With r2SCAN meta-GGA, we obtain for Mn_Cu in Al₅CuHf [P4/mmm] (1 out of 4) a substitution energy of -0.82 eV. With HSE06 hybrid DFT, we obtain for Pb_Sb in SnPt₅Sb [P4/mmm] (1 out of 4) (remark: doubtful: it includes the strain energy of another functional's geometry) a substitution energy of 0.85 eV. With rMS-RPBEl, we obtain for Pb_As (3-fold site) in As₃Se₂ [R3̄m] (1 out of 21) (remark: doubtful: it includes the strain energy of another functional's geometry) a substitution energy of -0.59 eV. With HSE06 hybrid DFT, we obtain for B_C (next to 3 Si and 1 Ti) in Ti₂NbSi₂C₅ [P3m1] (1 out of 15) a substitution energy of 0.61 eV.